First-principles data

We ran r²SCAN on FePt<sub>15</sub>Se<sub>16</sub> (space group Fmm2) and found that its bulk modulus K is 104 GPa.
When Ag in an interstitial position (Ag<sub>i</sub>) in Hf<sub>3</sub>GeN (space group Cmcm) is calculated with r²SCAN, the partial atomic volume of a single added Ag atom is 29.8 Å^3 and the change in the cell's net magnetic moment due to a single silver interstitial is 0.00 μB.
When EuGdPd<sub>2</sub>P<sub>2</sub> (space group P6<sub>3</sub>/mmc) is calculated with r²SCAN, the bulk modulus K is 102 GPa.
When MgAgAs-type PrNiBi is calculated with HSE, the mean atomic volume is 24.2 Å³ per atom.
We ran r²SCAN on ThCu<sub>6</sub> (space group Pnma) and found that its volumetric mass density is 9.99 g/cm³, its ΔE vs. competing phases is -28 meV per atom, its atomisation energy per atom is 4.32 eV atom⁻¹ and its density of states at the Fermi level is 0.44 per eV per atom.
We ran HSE06 with spin-orbit coupling where it matters, averaged at 300 K, over all directions on AgIn<sub>2</sub>SbTe<sub>2</sub> (space group I-4m2) and found that its average hole effective mass (HSE06) is 0.42 m0.
We ran r²SCAN on Li in an interstitial position (Li<sub>i</sub>) in Sc<sub>4</sub>HfN<sub>5</sub> (space group Immm) and found that its binding energy of a single interstitial Li atom is -3.29 eV, its insertion voltage for a single Li atom is -3.29 V, its partial atomic volume of a single added Li atom is 6.5 Å^3 and its change in the cell's net magnetic moment due to a single lithium interstitial is 0.00 μB.
We ran r²SCAN+D4 on Ge2Te3 (space group P-31m) and found that its ΔE<sub>f</sub> is -0.03 eV atom⁻¹.
When O in an interstitial position (O<sub>i</sub>) in Fe<sub>2</sub>Pt (space group I4<sub>1</sub>/amd) is calculated with r²SCAN, the binding energy of a single interstitial O atom is 2.23 eV, the partial atomic volume of a single added O atom is 6.5 Å^3 and the change in the cell's net magnetic moment due to a single oxygen interstitial is 1.17 μB.
When Bi<sub>6</sub>UO<sub>12</sub> (11-20) (space group R-3) is calculated with the study of adsorption in HSE06+D4 (starting from r²SCAN's structures), the HSE06-D4 E<sub>ad</sub> of H is -0.732 eV.
When MnFeGa<sub>2</sub> (space group I4/mmm) is calculated with r²SCAN, the volumetric mass density is 7.73 g/cm³, the ΔE vs. competing phases is 9 meV per atom, the atomisation energy per atom is 3.57 eV atom⁻¹ and the density of states at the Fermi level is 0.51 per eV per atom.
We ran r²SCAN on the (112) surface of La2Pt4B (space group C2/m) (remark: perhaps lowered by a distortion) and found that its surface energy σ is 0.95 J m⁻².